Simulation summary

When non-crystalline Ta₀.₅Ti₀.₃₅Pb₀.₁₅O₂.₁ is calculated with r2SCAN+rVV10 (remark: a learned potential made the glass), the harmonic heat capacity (500 K) is 0.397 J/(g K) and the harmonic heat capacity (600 K) is 0.411 J/(g K).
We ran r2SCAN+rVV10 on non-crystalline Ge₃₆Se₅₀Si₁₄ (remark: a learned potential made the glass) and found that its harmonic heat capacity (100 K) is 0.228 J/(g K), its harmonic heat capacity (150 K) is 0.279 J/(g K), its harmonic heat capacity (200 K) is 0.306 J/(g K), its harmonic heat capacity (250 K) is 0.322 J/(g K), its harmonic heat capacity (300 K) is 0.332 J/(g K) and its harmonic heat capacity (400 K) is 0.343 J/(g K).
We ran r2SCAN+rVV10 on non-crystalline Si₀.₇₉Al₀.₁₂Zr₀.₀₉OxNy (N/(N+O) = 0.66) (remark: a learned potential made the glass) and found that its harmonic heat capacity (500 K) is 0.876 J/(g K) and its harmonic heat capacity (600 K) is 0.936 J/(g K).
We ran r2SCAN+rVV10 on non-crystalline Ta₀.₃₉La₀.₃₃Hf₀.₂₈O₂.₀₃ (remark: a learned potential made the glass) and found that its harmonic heat capacity (500 K) is 0.342 J/(g K) and its harmonic heat capacity (600 K) is 0.352 J/(g K).